DFT results

Task: estimate the r²SCAN+rVV10 result for 1L HfSe₂ on a Bi(011̄2) electrode.
Answer: work per unit area to rigidly separate the interface 0.352 J/m², equilibrium interlayer distance d_eq 3.45 Å, work function Φ of the contact 4.26 eV and vacuum level change (sheet-covered minus bare surface) 0.703 eV

Q: What does r²SCAN+rVV10 give for 1L MoSSe (Se side down) on a Ta(111) electrode (remark: the sheet didn't stay whole)?
A: The work per unit area to rigidly separate the interface is 1.97 J/m², the equilibrium interlayer distance d_eq is 2.12 Å, the work function Φ of the contact is 3.91 eV and the vacuum level change (sheet-covered minus bare surface) is 1.26 eV.